First-principles data

HSE06 predicts that a gallium-on-tin substitution (site 1 of 2) in monoclinic Sn6AsTe3S2 (C2/m) (1/18 substitution) (remark: doubtful: it includes the strain energy of another functional's geometry) has an energy of substitution of 0.27 eV.

PBEsol gives S substituting for O (site 2 of 6) in MgScTaO5 (Amm2) (1 in 30) (remark: doubtful: the cell isn't fully relaxed) an energy of substitution of 4.59 eV.